Computed values

- ZrO2 (polar orthorhombic Pca2₁) doped with Nd on 6.25% of the cation sublattice and charge-balanced by vacancies on 1.56% of O sites, (001) film, equibiaxial strain -2%, one SQS realization, cell contents Zr30Nd2O63: r²SCAN+rVV10 effective number of nearest neighbors of Nd 6.5, average bond length of Nd 2.340 Å, effective number of nearest neighbors of Zr 6.7, average bond length of Zr 2.129 Å, effective number of nearest neighbors of O 3.3, average bond length of O 2.133 Å
- non-polar orthorhombic (Pbcn) HfO2 with Nd on 6.25% of the cation sites and compensating vacancies on 1.56% of the O sites, clamped to the polar phase's (001) plane at -2% biaxial strain, in its own lowest orientation, one quasi-random Hf30Nd2O63 cell: r²SCAN+rVV10 effective number of nearest neighbors of Nd 5.9, average bond length of Nd 2.333 Å, effective number of nearest neighbors of Hf 5.7, average bond length of Hf 2.073 Å, effective number of nearest neighbors of O 2.8, average bond length of O 2.079 Å